a Si dangling bond (backed by three C) near the interface of SiO2 on the polar faces of 4H-SiC (model 2), 0.8 Å into the 4H-SiC from interface 1, the Si face, (0001), of 4H-SiC against SiO2 by r2SCAN meta-GGA (remark: one site in one model; shallow levels aren't counted) => equilibrium defect charge at EF − EV = 0, referenced to the 4H-SiC valence band 1 e, stable charge state at the CBM of 4H-SiC -1 e
substitutional tungsten on the indium site with additional hydrogen in the vicinity of the amorphous Al2O3/bixbyite In2O3(001) interface, site in bixbyite In2O3, depth 6.6 Å, origin at interface 1 by HISS (remark: one site in one model; one charge is only metastable; the passivant doesn't stay bonded at the defect; the same calculation in HSE06 missed its lab check) => +3/+2 transition level above the VBM of bixbyite In2O3 3.69 eV, +3/+1 transition level above the VBM of bixbyite In2O3 3.68 eV, +2/+1 transition level above the VBM of bixbyite In2O3 3.66 eV
pair of neutral P and Cd atoms in vacuum, lowest electronic state found, classical scattering, repulsive part of the potential, vs. center-of-mass energy by scalar-relativistic MP2 (remark: not checked against measurements) => diffusion cross section at 100 eV 3.80 Å², diffusion cross section at 300 eV 2.35 Å²
reaction of HF with SiF3–OGe(OH)3 (model compound for oxidized SiGe) that cleaves the Si–O linkage in aqueous solution, 3 additional explicit water molecules, 1 M etchant, associative mechanism by ωB97M-V/SMD//B3LYP-D4 (remark: this method missed its lab check; in ωB97M-V/SMD it lies below a neighboring minimum, so is no barrier from that side) => Gibbs free energy change at 25 °C from the separated reactants to transition state 4 (H-transfer step) 8.0 kJ mol⁻¹
bare W(110) slab, reaction HfCp(NMe2)3 → Hf(C5H5)(NMe2)2* + NMe2* (HfCp(NMe2)3 = (cyclopentadienyl)tris(dimethylamido)hafnium) at a full inhibitor layer of butylphosphonic acid (bound by BuPO3H2 → PC4H10O3* + ½ H2; 5.4 per nm²), in-plane cell area 1.48 nm², pressure of the gas 10 Pa by transition-state theory on r2SCAN+rVV10 (remark: not checked against measurements; a surface atom is drawn up, over an unknown barrier; from a constrained structure, not a true saddle; with estimated vibrations) => log10 of the attempt frequency for reaction from the adsorbed state in s⁻¹ at 250 °C 8.2, lg(k/s⁻¹) for the reaction starting from the adsorbed state, 250 °C -89.3
aqueous cleavage of the Si-O bond of Si(OSi(OH)3)2F-OSi(OH)3 (a cluster model of SiO2) by HF2⁻, 3 additional explicit water molecules, 1 M etchant, associative mechanism by ωB97M-V/C-PCM//B3LYP-D4 (remark: this method missed its lab check; the change with temperature is unreliable) => log10 of the pseudo-first-order Eyring rate constant per bond in s⁻¹ at 80 °C and 1 mol/L etchant 4.1
surface reaction HCl(ads) → Cl(ads) + H(ads) on Al/Ir-terminated IrAl(110) by rev-vdW-DF2 (remark: this method missed its lab check; the saddle is mainly another motion than the bond's breaking) => ETS − EIS, with the adsorbed reactant as initial state 0.05 eV, ETS relative to the gas-phase reactant -0.22 eV
one Y atom on free-standing monolayer 1H-MoS2 with a vacancy of one Mo and all its six S neighbours by r2SCAN+rVV10 (remark: this method missed its lab check; the empty opening is metastable) => binding energy at the global-minimum site with respect to the free atom, positive if bound 8.07 eV, ETS (through-sheet penetration, free atom = 0) -7.15 eV, most favourable site energy per Y atom relative to bulk Y -3.73 eV, energy at the through-sheet saddle point with respect to bulk yttrium -2.82 eV, most favorable site energy, adatom on the perfect sheet as reference -5.43 eV, ETS for penetration vs. adatom on the pristine sheet -4.51 eV
trisilicon tetranitride (Si3N4) (space group P6_3/m), β-Si3N4 structure, uniaxial tensile stress along [10-11] by r2SCAN meta-GGA => σ_true (tension, ε = 15%) 48.8 GPa, σ_true (tension, ε = 17.5%) 55.2 GPa, σ_true (tension, ε = 20%) 60.3 GPa, σ_true (tension, ε = 22.5%) 63.9 GPa, σ_true (tension, ε = 24%) 64.3 GPa, σ_true (tension, ε = 25%) 64.1 GPa
amorphous indium gallium zinc oxide with an atomic ratio of In:Ga:Zn = 10:1:1, In atom (bonded to 6 O at 2.09 to 2.47 Å), non-defective cell, melt-quench realization 2 by LAK on r2SCAN geometries (remark: such values missed their lab check, which had only other elements; a learned potential made the glass) => C_Q (e²qQ/h) of ¹¹⁵In -180 MHz
interstitial O in amorphous In-Ga-Zn oxide (In:Ga:Zn = 1:3:2), at a site where it rests at charge 0 as a peroxide ion, with O bonded to Ga at 1.87 Å, Zn at 2.07 Å, and O bonded to In at 2.19 Å, In at 2.25 Å by HSE06 hybrid DFT (remark: a learned potential made the glass; not checked against measurements, and a related check on crystals missed; a single hole may be bound too weakly; one site in one model) => effective U parameter (correlation energy) -1.03 eV
InGaZnO4 with an amorphous structure, H atom (neighbours Zn at 1.71 Å (which has 3 O), Ga at 1.86 Å (4 O), Zn at 2.02 Å (4 O); nearest O at 2.44 and 2.57 Å) at an O vacancy holding one H (charge +1; as H on metal; the missing O was bonded to 1 Ga and 2 Zn; nearest metals Zn at 1.9 Å, Zn at 2.1 Å, Ga at 2.1 Å, Zn at 2.8 Å and In at 3.3 Å) by r2SCAN meta-GGA (remark: such values missed their lab check, which had only other elements; a learned potential made the glass; includes a lasting rearrangement of the glass; the sign means little, as η is near 1) => quadrupolar coupling C_Q(²H) 0.041 MHz, η (EFG) 0.96
pair of neutral O and Ga atoms in vacuum, most stable electronic state found within the spin-unrestricted approach by scalar-relativistic r2SCAN => number of unpaired electrons (nα − nβ) at r = 1.5 Å 1
the reaction Ti(CH3C(CH2)CH3)CpCl2* → TiCpCl2* + CH3C(CH2)CH3* on Al-terminated Al3Ti(110) by harmonic transition-state theory on r2SCAN+rVV10//rev-vdW-DF2 (remark: the same calculation in rev-vdW-DF2 missed its lab check on barriers; the barrier may be far too high, as the path may not begin at the reactant's lowest pose) => log10 k_fwd (s⁻¹) at 200 °C 11.3, log10 k_fwd (s⁻¹) at 300 °C 11.9, log10 k_fwd (s⁻¹) at 400 °C 12.3
wurtzite-type GaN with Sc substituting 33.3% of the cations in c-axis-oriented columns, stress-free Ga32Sc16N48 supercell, coherent polarization reversal via the layered hexagonal structure by r2SCAN+rVV10 => volume per cation at the transition state 23.41 Å³, transition-state c/a ratio 1.314, calculated electronic band gap (at the transition state) 1.90 eV
CH3OH(a) → CH3O(a) + H(a) on the Si-terminated (110) face of Mo5Si3 by optB88-vdW//rev-vdW-DF2 (remark: the same calculation in rev-vdW-DF2 missed its lab check) => ETS − EIS, with the adsorbed reactant as initial state 0.42 eV, ETS relative to the gas-phase reactant -0.25 eV